Calculated properties

r2SCAN meta-GGA gives Hf2ScN (space group R3m) a density of 9.808 g/cm³, a mean distance to the nearest neighbour of 2.490 Å, a lattice constant a of 3.226 Å, a lattice constant c of 23.44 Å and a mean distance from the Sc site to its 12 nearest neighbours of 3.233 Å.
GGA-PBEsol gives intermetallic Cu3Mg (space group Pm-3m, cubic) a density of 6.922 g/cm³, a mean distance to the nearest neighbour of 2.632 Å, a lattice constant a of 3.722 Å and a mean distance from the Mg site to its 12 nearest neighbours of 2.632 Å.
r2SCAN+rVV10 predicts that Hf2SnV2S10 (hafnium tin vanadium sulfide) (space group P-3m1, trigonal) has a density of 4.824 g/cm³, a mean distance to the nearest neighbour of 2.482 Å, a lattice constant a of 3.521 Å, a lattice constant c of 28.79 Å and a mean distance from the S site to its 3 nearest neighbours of 2.482 Å.
r2SCAN meta-GGA predicts that BiHf5N4 (bismuth hafnium nitride) (space group C2/m, monoclinic) has a density of 12.06 g/cm³, a mean distance to the nearest neighbour of 2.215 Å, a lattice constant a of 16.66 Å, a lattice constant b of 3.156 Å, a lattice constant c of 6.175 Å and a β of the conventional cell of 101.0 °.
GGA-PBEsol predicts that intermetallic MnCo4In5 (space group P4/mmm, tetragonal) has a density of 9.601 g/cm³, a mean distance to the nearest neighbour of 2.673 Å, a lattice constant a of 3.052 Å, a lattice constant c of 16.06 Å and a mean distance from the In site to its first shell of neighbours of 2.766 Å.
r2SCAN meta-GGA predicts that ScNbRu (space group Pmmm) has a density of 7.656 g/cm³, a mean distance to the nearest neighbour of 2.760 Å, a lattice constant a of 4.465 Å, a lattice constant b of 4.580 Å, a lattice constant c of 10.14 Å and a mean distance from the Nb site to its first shell of neighbours of 2.939 Å.
GGA-PBEsol predicts that intermetallic PdFe8Pt3 (space group P2/m, monoclinic) has a density of 12.37 g/cm³, a mean distance to the nearest neighbour of 2.584 Å, a lattice constant a of 5.236 Å, a lattice constant b of 3.697 Å, a lattice constant c of 8.285 Å and a β of the conventional cell of 107.7 °.
r2SCAN meta-GGA gives Li3NiO2 (lithium nickel oxide) (space group P4_2/mnm, tetragonal) a density of 2.890 g/cm³, a mean distance to the nearest neighbour of 1.891 Å, a lattice constant a of 4.932 Å, a lattice constant c of 5.268 Å and a mean distance from the Li site to its first shell of neighbours of 2.097 Å.
r2SCAN meta-GGA gives phi-AgIn2 (space group I4/mcm, tetragonal) (+1.5% uniaxial strain along [110]) a density of 8.315 g/cm³, a mean distance to the nearest neighbour of 2.929 Å, a shortest distance from In to its first shell of neighbours of 2.948 Å and a longest distance from In to its first shell of neighbours of 3.725 Å.
GGA-PBEsol predicts that ZnN2O6 (space group Pa-3, cubic) (-0.8% uniaxial strain along [110]) has a density of 2.995 g/cm³, a mean distance to the nearest neighbour of 1.353 Å, a shortest distance from O to its first shell of neighbours of 1.258 Å, a longest distance from O to its first shell of neighbours of 1.259 Å and a mean transverse strain of 0.286 %.
HSE06 hybrid DFT predicts that BaLuLiTe3 (barium lutetium lithium telluride) (space group P2_1/m, monoclinic) has a density of 5.877 g/cm³, a mean distance to the nearest neighbour of 2.962 Å, a lattice constant a of 9.268 Å, a lattice constant b of 4.483 Å, a lattice constant c of 9.909 Å and a β of the conventional cell of 105.5 °.
r2SCAN meta-GGA predicts that Nb (-3% uniaxial strain along [001]) has a density of 8.609 g/cm³, a mean distance to the nearest neighbour of 2.856 Å, a shortest distance from Nb to its first shell of neighbours of 2.856 Å, a longest distance from Nb to its first shell of neighbours of 2.856 Å and a mean transverse strain of 1.189 %. In experiments on unstrained Nb (cubic, Im-3m), the density is 8.57 g/cm³ (298 K).
r2SCAN meta-GGA predicts that Fe3Co3Pt4 (space group P3m1) has a density of 14.03 g/cm³, a mean distance to the nearest neighbour of 2.550 Å, a lattice constant a of 2.678 Å, a lattice constant c of 21.43 Å and a mean distance from the Pt site to its 12 nearest neighbours of 2.737 Å.
r2SCAN meta-GGA gives intermetallic In2Rh (space group I4/mcm, tetragonal) a density of 9.107 g/cm³, a mean distance to the nearest neighbour of 2.760 Å, a lattice constant a of 6.414 Å, a lattice constant c of 5.896 Å and a mean distance from the Rh site to its 10 nearest neighbours of 2.797 Å.
r2SCAN meta-GGA gives Ni3Pt5Si4 (nickel platinum silicide) (space group I-42m, tetragonal) (I-42m order with 42% unlike pairs) a density of 12.29 g/cm³, a mean distance to the nearest neighbour of 2.361 Å, a lattice constant a of 5.584 Å and a lattice constant c of 10.96 Å.
HSE06 hybrid DFT predicts that SiGe (space group R3m) has a density of 3.923 g/cm³, a mean distance to the nearest neighbour of 2.384 Å, a lattice constant a of 7.842 Å and a lattice constant c of 9.607 Å.